Calculated properties

## Ti4CoSi in I422
PBEsol results
compression modulus: 150 GPa

## ordered Ti0.5Zr1.5Ga in Fmm2, no. 42
MACE-MPA-0 (machine-learned potential) results
compression modulus: 88 GPa

## GaRuY in P-6m2, no. 187
PBEsol results
compression modulus: 115 GPa

## Mg3CuZn2 in P4/mmm
PBEsol results
compression modulus: 61 GPa

## ordered Zr0.5Ti0.5As in P-6m2, no. 187
PBEsol results
compression modulus: 130 GPa

## ordered Mg0.5Zn0.5Cu in Fm-3m, no. 225, on the lattice of MgAg2Zn
PBEsol results
compression modulus: 37 GPa

## CNbV in P4/nmm, no. 129
PBEsol results
compression modulus: 255 GPa

## cubic BAs in F-43m
AFQMC results
compression modulus: 142 GPa
lab value: bulk modulus 148 GPa (cubic)